Calculated properties

With r²SCAN on r²SCAN+rVV10 geometries, we obtain for a substrate-free ZrO₂ film with a thickness of 8 cation layers, cut parallel to the (001) plane of the polar Pca21 crystal (c as the polar axis, unpassivated, surface polarity assigned as cleaved) (remark: not checked against measurements) an energy of the crystal that it was cut from relative to the bulk monoclinic (P21/c) phase of 50.0 meV per cation.

With r²SCAN, we obtain for interstitial F atom at a coherent twin interface on the (10-11) plane of elemental ruthenium [P6₃/mmc, No. 194] a Bader charge of F (on the lowest site in the fault) of -0.71 e, a distance from F to its nearest atom (on the lowest site in the fault) of 1.972 Å, a Bader charge of F (far from the fault) of -0.70 e, a distance from F to its nearest atom (far from the fault) of 1.937 Å and a relaxation volume (far from the fault) of 13.4 Å³.

With LAK on r²SCAN geometries, we obtain for a Ga atom (neighbours O at 1.85, 1.88, 1.90, 2.00 and 2.25 Å; nearest metal Zn at 2.88 Å; 3.88 Å from the defect) at an O vacancy (charge +1; the missing O was bonded to 3 Ga; nearest metals Ga at 1.7 Å, Ga at 1.9 Å, Ga at 2.2 Å, Ga at 3.4 Å and Ga at 3.5 Å) in amorphous In-Ga-Zn-O (In:Ga:Zn = 1:3:2) (remark: not checked against measurements; a learned potential made the glass; the isotropic part lacks core polarization; this form is never the stable one in HSE06) an isotropic ⁶⁹Ga hyperfine coupling of 15.5 MHz, a principal ⁶⁹Ga hyperfine value (smallest in size) of 14.6 MHz, a principal ⁶⁹Ga hyperfine value (middle in size) of 15.0 MHz and a principal ⁶⁹Ga hyperfine value (largest in size) of 16.9 MHz.

With ωB97M-V//ωB97X-D3(BJ), we obtain for electron-induced ion-pair dissociation of gaseous InOCl into Cl⁻ and a weakly bound InO⁺ complex (remark: not checked against measurements) a thermochemical threshold energy at 0 K of 8.43 eV.

Calculations on [Ti(H₂O)₆]³⁺(aq) + F⁻(aq) ⇌ [TiF(H₂O)₅]²⁺(aq) + H₂O with ωB97M-V/SMD//B3LYP-D4 with no outer waters (remark: this method missed its lab check; the method's mean absolute error on like measurements is 8.1 log units) yield a log10 of the binding constant at 25 °C of 28.0 and a standard Gibbs energy of reaction at 25 °C of -159.6 kJ/mol.

With LAK ΔSCF on r²SCAN geometries, we obtain for the nearest metal to an H on metal at an O vacancy holding two H (charge 0) in amorphous In-Ga-Zn-O (In:Ga:Zn = 1:1:4) (remark: not checked against measurements; a learned potential made the glass; some sites include a lasting rearrangement of the glass) a core-level Zn 2p binding-energy shift (relative to its element's mean in the defect-free film, mean over 5 sites where that is Zn) of 0.18 eV, a core-level Zn 2p binding-energy shift (relative to its element's mean in the defect-free film, lowest of 5 sites where that is Zn) of -0.22 eV, a core-level Zn 2p binding-energy shift (relative to its element's mean in the defect-free film, highest of 5 sites where that is Zn) of 0.46 eV and a scatter (1σ) of the core-level Zn 2p binding-energy shift (over 5 sites where that is Zn) of 0.29 eV.

Calculations on the perovskite phase of LaAlO₃ ((110) film, 0% epitaxial strain, R-3c structure) with DD-PBE0 on r²SCAN+rVV10 geometries (remark: not checked against measurements; its symmetry isn't settled) yield a calculated band gap of 5.68 eV.

Calculations on the aqueous cleavage of the Ge-H bond of Ge(SiH3)3-H (a cluster model of SiGe) by OH⁻ (3 further explicit waters, etchant at 1 mol/L, direct path with no adduct) with PBE0-D3(BJ)/SMD//B3LYP-D4 (remark: this method missed its lab check; the change with temperature is unreliable; ωB97M-V's barriers for Ge and SiGe are far above those from measured etch rates) yield a log10 of the Eyring rate per bond in s⁻¹ (80 °C, 1 mol/L of etchant) of -6.1.

With a mean-field microkinetic model on rev-vdW-DF2 (worse than guessing on published processes), we obtain for thermal ALD of Ir on Ir(211) from Ir(MeCp)(cod), then NH3 (doses: 10 Pa for 2 s then 100 Pa for 10 s, with 5 s purges, cod: 1,5-cyclooctadiene) (remark: this model missed its lab check; every site acts as a step edge in the model; the precursor already loosens a ligand as it lands; the model has no sink for the precursor's carbon, so any that stays limits growth; self-limited growth) a net Ir growth per cycle (400 °C) of 1.2 atoms/nm².

Calculations on the conversion of [Zr(OH)₂(H₂O)₆]²⁺ to [Zr(O₂)(H₂O)₆]²⁺ in water with uptake of one H₂O₂ and loss of 2 H₂O (ligand, in any protonation state: peroxide) with PBE0-D3(BJ)/SMD//B3LYP-D4 with 12 explicit outer waters (remark: not checked against measurements, and ωB97M-V/SMD's mean absolute error on binding constants is 1.8 log units) yield a log10 of the equilibrium constant at 25 °C of 8.1.

With DD-RSH-CAM, we obtain for Ru at an interstitial site (Ruᵢ) in rhombohedral aluminium trifluoride (remark: a lower state may be missing; the guest may have taken a host atom's site; this method missed its lab check on levels) a zero phonon line (electron capture at charge +3) of 9.34 eV, a relaxation energy (electron capture at charge +3) of 1.87 eV, an emission peak if radiative (electron capture at charge +3) of 7.48 eV and an emission width at 300 K (electron capture at charge +3) of 0.83 eV.

With RPBE, we obtain for a Mn–vacancy defect pair (MnTa–VTa) in WC-type tantalum(III) nitride (in the energetically most favorable arrangement on its migration route) (remark: not checked against measurements) a relaxation volume of -5.2 Å³, a local moment on the solute of 3.2 μB and a change in the total moment from the defect of 3.8 μB.